| Crystal | Symmetry | Method | Remark | Magnetic moment per atom [Bohr magnetons per atom] |
|---|---|---|---|---|
| MgSc2O4 | Imma | PBE | - | 0.00 |
| Hf2Al4C5 | R-3m | PBE | - | 0.00 |
| Fe5Ir3 | Im-3m | PBE | - | 0.00 |
| Rb3Zr2Cl9 | R-3c | r2SCAN+rVV10 | - | 0.00 |
| thallium(III) oxide fluoride (TlOF) | P4/nmm | r²SCAN | - | 0.00 |
| CrMoCl6 | R3 | r2SCAN+rVV10 | the magnetic order is undecided | 0.75 |
| barium magnesium tetrafluoride (BaMgF4) | Cmc21 | PBE0 | - | 0.00 |
| CeNi4Ga | Cmmm | r²SCAN | the magnetic order is undecided | 0.00 |
| CsCuF3 | C2/c | HSE06 | - | 0.20 |
| Na2SrSiO4 | P213 | r²SCAN | - | 0.00 |
| Ni4As5Se3 | R3 | r²SCAN | - | 0.00 |
| NiMn2VO6 | P1 | r2SCAN+rVV10 | - | 0.50 |
| CaIr4B4 | P42/n | r²SCAN | - | 0.00 |
| VCO3 | R-3c | PBE | - | 0.60 |
| CsNpF6 | R-3 | r²SCAN | the magnetic order is undecided | 0.25 |
| RuPtGa2 | Fm-3m | r²SCAN | - | 0.00 |
| AlSiTe | R-3m | r2SCAN+rVV10 | - | 0.00 |
| ScFe6Ga6 | P6/mmm | r²SCAN | the magnetic order is undecided | 0.00 |
| Pb2(BO3)I | P321 | PBE | - | 0.00 |
| SrY2TiO6 | P21 | r²SCAN | - | 0.00 |
| K2PdBr5 | P4/mmm | r2SCAN+rVV10 | - | 0.00 |
| Ti2OsPt | I4/mmm | PBE | - | 0.00 |
| SrRuSn4 | I4/mcm | r²SCAN | - | 0.00 |
| ScPt2Zn | Fm-3m | PBE | - | 0.00 |